{"compound": "Li2SO4", "space_group": "Cmcm", "method": "PET-MAD corrected by r2SCAN, by classical dynamics", "remark": "perhaps an upper limit", "log₁₀ D*(Li) (value or upper bound, 600 K, 2% Li vacancies, MD with a DFT-corrected MLIP) [cm²/s]": -6.51}